DFT results

the reaction CH3C(O)2CHC(C)O* → CH3C(CH)(O)O* + CCO* on Ru(10-11) by rev-vdW-DF2 => breaking C–C bond length in the transition state 2.10 Å, absolute value of the transition-state imaginary frequency, frozen slab 482 cm⁻¹, Bader charge on the adsorbate in the transition state (net) -1.79 e, zero-point energy contribution to the forward activation barrier -0.08 eV
CH3C(O)2CC(CH2)O(a) → CH3C(O)O(a) + CH2C(C)O(a) on the rhodium (211) surface by rev-vdW-DF2 => breaking C–C bond length in the transition state 2.10 Å, absolute value of the transition-state imaginary frequency, frozen slab 511 cm⁻¹, Bader charge on the adsorbate in the transition state (net) -1.27 e, zero-point energy contribution to the forward activation barrier -0.05 eV
CCHCHCH(O)CC(a) → CCHCHCHO(a) + C2(a) on the molybdenum (321) surface by rev-vdW-DF2 (remark: the barrier may be too low, as DFT didn't follow the whole path) => breaking C–C bond length in the transition state 2.12 Å, absolute value of the transition-state imaginary frequency, frozen slab 143 cm⁻¹, Bader charge on the adsorbate in the transition state (net) -3.16 e, zero-point energy contribution to the forward activation barrier -0.06 eV
CCHCC(a) → CHC(a) + C2(a) on the iridium (211) surface by rev-vdW-DF2 => breaking C–C bond length in the transition state 2.03 Å, absolute value of the transition-state imaginary frequency, frozen slab 439 cm⁻¹, Bader charge on the adsorbate in the transition state (net) -0.93 e, zero-point energy contribution to the forward activation barrier -0.10 eV